Computed values

When a Si atom (bonded to 3 Si at 2.35 to 2.40 Å; 0.0 Å from the defect's centre; 0.4 Å into the Si from the Si/SiO2 interface at the channel's upper face) at a Si dangling bond (backed by three Si) (charge -1; 0.4 Å into the Si from the Si/SiO2 interface at the channel's upper face) in a stack of HfO2/SiO2 doped with La on (001)-oriented Si is calculated with r2SCAN ΔSCF on HSE06 geometries (remark: atoms' shifts narrowly missed their lab check; one small model of the interface; the frozen core made Si's shifts 12% too large in test molecules), the core-level Si 2p binding-energy shift (relative to the same atom without the defect) is -1.39 eV. When S-decorated O vacancy near the interface of amorphous Al2O3 on amorphous InGaZnO4 (at a depth of 0.2 Å in amorphous InGaZnO4 from interface 1) is calculated with r2SCAN (remark: one site in one model; a metastable level in HSE06; the glass itself may hold the carrier; the same calculation in HSE06 missed its lab check), the transition level above valence band of amorphous InGaZnO4 (+3/+2) is 0.43 eV and the transition level above valence band of amorphous InGaZnO4 (+1/0) is 0.84 eV.